Simulation summary

According to rev-vdW-DF2, the conversion of adsorbed C5H4Et and one O adatom into the adsorbates cyclo[C(CH2CH2)CHCHCHCH] and OH on Ir(100) has a transition-state C–H bond length for the bond being broken of 1.37 angstrom, a forming H-O bond distance at the TS of 1.34 angstrom, a magnitude of the TS imaginary frequency with the slab atoms held fixed of 1519 cm⁻¹, a net atomic Bader charges summed over the adsorbate in the transition state of -0.79 e and a ZPE(TS) − ZPE(reactant state) of -0.16 eV.
According to DFT (r2SCAN), interstitial H defect near the a-SiO2/β-Ga2O3 interface with (010) orientation (3.4 Å deep in the amorphous SiO2 measured from interface #1, number of bonds: 1 to O for charge +1 e, 1 to Si for charge -1 e) (remark: one site in one model; its depth differs with its charge; the same calculation in HSE06 missed its lab check) has an effective electron correlation energy, U_eff, of the defect in charge state 0 of -3.19 eV.
According to harmonic transition-state theory on r2SCAN+rVV10//rev-vdW-DF2, the reaction SiH3CH3* → CH3* + SiH3* on Si-terminated C54-TiSi2(111) precovered with 10.3 CH3 per nm² (1.36 nm² surface supercell) (remark: the same calculation in rev-vdW-DF2 missed its lab check on clean surfaces' barriers; the layer has a lower arrangement that the search missed; the surface itself rearranges; counts from the reactant's rearranged layer; may include a further rebuilding of the surface; the barrier may be too low, as DFT didn't follow the whole path) has a log10 of the probability of reaction per impinging gas molecule at 300 °C, provided the layer does not block it of -26.9.
According to HSE06 on r2SCAN+rVV10 geometries, 2H-MoS2 (P63/mmc) with Cl on 6.25% of the S sites (2.3×10²¹ cm⁻³) (bulk layered crystal, periodic array of neutral dopants, at the undoped r2SCAN+rVV10 lattice, site symmetry 3m, no spin-orbit coupling) (remark: not checked against measurements; another form is close in energy, and other methods may prefer it; unreliable, as the coarse k-mesh may polarize the carriers falsely) has an energy of the minority-spin valence band edge relative to the majority-spin edge of 0.104 eV.
At the r2SCAN+rVV10 level, tetragonal P42/nmc HfO2 co-doped with La on 3.12% of cation sites and H on 1.56% of anion sites (zero pressure, one Hf31LaO63H SQS) (remark: not checked against measurements; the tetragonal cell is distorted, and is tetragonal only on average; the cell is held, and may deform if free) shows a direction-averaged optical permittivity of 4.76.
At the DFT (r2SCAN) level, a Zn atom (bonded to 4 O and 1 H; to 5 O without the defect; 1.82 Å from the defect) at an O vacancy holding two H (charge 0; as two H on metals; the missing O was bonded to 2 Ga and 1 Zn; nearest metals Ga at 1.7 Å, Ga at 1.9 Å, Zn at 2.0 Å, Zn at 3.0 Å and Ga at 3.1 Å) in non-crystalline Ga-Zn oxide of metal composition Ga:Zn = 2:1 (remark: such values missed their lab check; a learned potential made the glass) shows a ⁶⁷Zn C_Q of 26.6 MHz and an electric field gradient asymmetry parameter of 0.47.
According to r2SCAN-D4//ωB97X-D3(BJ), the gas-phase addition MoO2Br2 + HCOOH → MoO(HCOO)(OH)Br2 (remark: not checked against measurements) has a ΔH_rxn at 298 K of -7.8 kJ mol⁻¹.
According to rev-vdW-DF2 on r2SCAN+rVV10 geometries, one Kr atom in glassy LaAlO3 (deepest energy well in a single cell, centered 2.52 Å from the closest atom of the undisturbed matrix, with a closest contact of 2.76 Å between Kr and O) (remark: not checked against measurements; a learned potential made the glass) has a dissolution energy (referenced to the free gas, negative if favorable) of 1.35 eV.